Simulation summary

r²SCAN+rVV10 gives antipolar orthorhombic (Pbca) HfO2 with Ce on 18.8% of the cation sites (stress-free, one quasi-random Hf26Ce6O64 cell) a Q_Bader(Ce), mean of 2.41 e, a Q_Bader(Hf), mean of 2.73 e and a Q_Bader(O), mean of -1.33 e.
ωB97M-V//ωB97X-D3(BJ) gives the gas-phase dissociative electron attachment e⁻ + SiCl2(NiPr2) → SiCl(NiPr2) + Cl⁻ (remark: not checked against measurements) a thermochemical threshold at 0 K of -0.96 eV.
TASK predicts that an O vacancy with added 2 H near the interface of orthorhombic Hf0.5Zr0.5O2(100) on amorphous SiO2 (within orthorhombic-phase Hf₀.₅Zr₀.₅O₂ at a distance of 0.7 Å from interface 1) (remark: one site in one model; a metastable level in HSE06; the passivant doesn't stay bonded at the defect; its depth differs with its charge; the same calculation in HSE06 missed its lab check) has a defect charge transition energy (+4/+3) above the valence band edge of orthorhombic Hf₀.₅Zr₀.₅O₂ of 3.08 eV and a defect charge transition energy (+3/+2) above the valence band edge of orthorhombic Hf₀.₅Zr₀.₅O₂ of 0.78 eV.
RPBE//rev-vdW-DF2 predicts that the HCOOH + F → HCOO + HF reaction with all species adsorbed on Mo(321) (remark: not checked against measurements) has a reaction energy with each species adsorbed separately of 0.61 eV.
r2SCAN meta-GGA gives the bound He–vacancy pair, with the vacancy on the Ti site, in TiSi₂ (space group Fddd, #70) (He coordinated by 10 Si and 4 Ti) a lowest of the three local vibrational mode energies of He (host atoms fixed) of 57 meV, a He LVM energy (middle of 3 modes, fixed host) of 67 meV and a vibrational quantum hν of He in a rigid host (stiffest of three modes) of 76 meV.
rev-vdW-DF2//r²SCAN+rVV10 predicts that XeF₂ on m-HfO₂(1̄11) bearing 2.3 singly coordinated OH, 2.3 bridging OH and 2.3 molecular H₂O per nm² (intact molecule, surface coverage 0.76 nm^-2) (remark: not checked against measurements; at best metastable, as a reacted form is lower in r2SCAN+rVV10) has an Ead (negative values indicate attraction to the surface) of -0.47 eV.
HSE06 on r²SCAN geometries gives an O atom (bonded to 1 Ga and 2 Zn; 3.67 Å from the defect) at an O vacancy (charge +2; the missing O was bonded to 1 Ga and 2 Zn; nearest metals Zn at 2.4 Å, Zn at 2.6 Å, Ga at 2.8 Å, Ga at 3.4 Å and Ga at 3.4 Å) in non-crystalline In–Ga–Zn oxide with [In]:[Ga]:[Zn] = 1:3:2 (remark: such values missed their lab check; a learned potential made the glass) a nuclear quadrupole coupling constant C_Q of ¹⁷O of 3.25 MHz.
ωB97M-V/SMD//B3LYP-D4 predicts that the reaction SiH₂(OH)-SiF₃ + OH⁻ (Si-Si cleavage, aqueous, Si cluster model) (associative attack at 1 molar etchant, with 3 more water molecules included explicitly) (remark: this method missed its lab check) has a gas-phase electronic term ΔE‡_gas of the Gibbs energy of activation at 25 °C of 71.7 kJ mol⁻¹, a solvation part of ΔG_act (continuum model, T = 25 °C) of -10.8 kJ mol⁻¹, a vibrational zero-point term in the activation Gibbs energy at T = 25 °C of -10.5 kJ mol⁻¹, a thermal enthalpy term in the activation free energy at 25 °C of -2.1 kJ mol⁻¹ and an entropic contribution (−TΔS‡) to the Gibbs free energy of activation at 25 °C of 3.9 kJ mol⁻¹.